LaOBr2 (No. 12) | r2SCAN+rVV10 with independent particles and HSE06's gap, at 589 nm | birefringence at 589 nm, if that lies below the direct gap: 0.704 | refractive index at 589 nm, if that lies below the direct gap: 2.22
ordered CsBr0.5Cl2.5 (No. 166) | hybrid DFT (HSE06) | formation energy: -1.1 eV/atom
CsPdPtSe3 (No. 12) | hybrid DFT (HSE06) | calculated band gap: 1.8 eV
Ti2NbRe (No. 225) | r2SCAN, for the best-conducting or the mean polarisation | energy of the lowest plasmon for the best-conducting or the mean polarisation: 10.60 eV
CaB2O4 (No. 5) | PBEsol, harmonic | lowest optical phonon at Γ (negative if imaginary) by PBEsol: 138 cm⁻¹ | highest phonon at Γ without the LO shift by PBEsol: 1471 cm⁻¹ | lowest phonon among the waves that double the cell (negative if imaginary) by PBEsol: 72 cm⁻¹ | top of the phonon spectrum by PBEsol: 1575 cm⁻¹ | mean phonon frequency by PBEsol: 576 cm⁻¹ | ratio of the lowest phonon gap's upper edge to its lower (1 if there is no gap) by PBEsol: 1.1
Na4SnSb3 (No. 25), wavelength: 633, thickness: 10 | DFT (PBE) | yellowness b*: 9 | chroma C*: 10 | share of sunlight that a flat surface absorbs: 43 % | share of daylight that a film 10 nm thick passes: 42 % | width of the hyperbolic range of photon energy: 0.88 eV
ScNi4B (P6/mmm) | DFT (r2SCAN) | formation energy: -0.4 eV/atom
CaSnPBr (R3m) | r2SCAN+rVV10 | density: 3.95 g/cm³ | cohesive energy: 3.88 eV/atom